Computed values

At the MS-PBEl level, the neutral potassium self-interstitial in Cs2KInBr4 (P2/m, monoclinic) (cell size N_atoms = 32) shows a computed widest gap near the Fermi level of 2.138 eV and a computed gap between filled and empty levels of 0.975 eV.